Calculations on the reaction Mn* + Cl* + HBr(g) → MnBr* + HCl(g) at a top Mn atom (originally bonded to 5 Cl) on MnCl2 surface with (10-14) orientation (1.58 nm^2 surface supercell) with ωB97M-V//r2SCAN+rVV10 (remark: not checked against measurements) yield a reaction energy of the ligand's uptake of -0.12 eV.
With HSE06-D3(BJ)//r2SCAN+rVV10, we obtain for the reaction Al* + PEt3(g) → Al(PEt3)* at a top Al atom (originally bonded to 6 F) on alpha-AlF3 (01-12), 6-fold coordinated site (1.92 nm^2 surface supercell) (remark: not checked against measurements; a state may be metastable) a reaction energy of the ligand's uptake of -1.95 eV.
With r2SCAN+rVV10, we obtain for the reaction Mg* + SMe2(g) → Mg(SMe2)* at a top Mg atom (originally bonded to 5 Cl) on MgCl2(10-14) (1.56 nm² cell) (remark: not checked against measurements) a reaction energy of the ligand's uptake of -0.92 eV.
Calculations on the reaction GaCl3(N2H4)* + N2H4(g) → GaCl3(N2H4)2* at a top Ga atom (originally bonded to 3 O) on bare β-Ga2O3(010) (1.37 nm² cell) with HSE06-D3(BJ)//r2SCAN+rVV10 (remark: not checked against measurements; a state may be metastable; the surface is metastable, as it has a lower form) yield a reaction energy of the ligand's uptake of -1.16 eV.
Calculations on the reaction Si* + F* + Hdmae(g) → Si(dmae)* + HF(g) (dmae = 2-dimethylaminoethoxide) at a top Si atom (originally bonded to 3 N and 1 F) on β-Si3N4(0001) slab whose surface carries 6.0 F atoms and 6.0 NH species per nm² (1.50 nm^2 surface supercell) with rev-vdW-DF2//r2SCAN+rVV10 (remark: not checked against measurements) yield a reaction energy of the ligand's uptake of 0.10 eV.
Calculations on the reaction Hf(C2H5)2* + F* + Zn(C2H5)2(g) → Hf(C2H5)3* + ZnF(C2H5)(g) at a top Hf atom (originally bonded to 6 F) on amorphous HfOF2 (1.39 nm² cell) with rev-vdW-DF2//r2SCAN+rVV10 (remark: not checked against measurements; one site of one small amorphous model) yield a reaction energy of the ligand's uptake of 1.45 eV.
Calculations on the reaction ZrH2* + F* + H2(g) → ZrH3* + HF(g) at a top Zr atom (originally bonded to 6 F) on glassy ZrF4 (1.39 nm^2 surface supercell) with ωB97M-V//r2SCAN+rVV10 (remark: not checked against measurements; one site of one small amorphous model) yield a reaction energy of the ligand's uptake of 1.89 eV.
Calculations on the reaction Ga* + F* + SiH4(g) → GaH* + SiH3F(g) at a top Ga atom (originally bonded to 3 N and 3 F) on GaN(0001) with three F for every four top Ga atoms (1.40 nm^2 surface supercell) with r2SCAN+rVV10 (remark: not checked against measurements; the polar slab has an unscreened field) yield a reaction energy of the ligand's uptake of -0.21 eV.
With ωB97M-V//r2SCAN+rVV10, we obtain for the reaction In(acnac)2* + F* + Hacnac(g) → In(acnac)3* + HF(g) (acnac = 4-iminopent-2-en-2-olate) at a top In atom (originally bonded to 6 F) on InF3(01-12) (1.17 nm² cell) (remark: not checked against measurements; a state may be metastable; crowded by its periodic images) a reaction energy of the ligand's uptake of 0.46 eV.
With rev-vdW-DF2//r2SCAN+rVV10, we obtain for the reaction HfCl* + F* + SiCl4(g) → HfCl2* + SiFCl3(g) at a top Hf atom (originally bonded to 6 F) on HfF4 surface with (-111) orientation (1.78 nm^2 surface supercell) (remark: not checked against measurements) a reaction energy of the ligand's uptake of -0.25 eV.
Calculations on the reaction La* + DME(g) → La(DME)* (DME = 1,2-dimethoxyethane) at a top La atom (originally bonded to 8 Cl) on LaCl3 surface with (10-10) orientation (1.96 nm^2 surface supercell) with ωB97M-V//r2SCAN+rVV10 (remark: not checked against measurements) yield a reaction energy of the ligand's uptake of -1.40 eV.
Calculations on the reaction Al(CF3COO)* + F* + CF3COOH(g) → Al(CF3COO)2* + HF(g) at a top Al atom (originally bonded to 3 F and 3 O) on fluorinated α-Al2O3(0001), with 10.2 F per nm² (in a rebuilt form of the surface, 1.37 nm² cell) with r2SCAN+rVV10 (remark: not checked against measurements; the surface has many rebuilt forms, and lower ones may exist) yield a reaction energy of the ligand's uptake of -0.26 eV.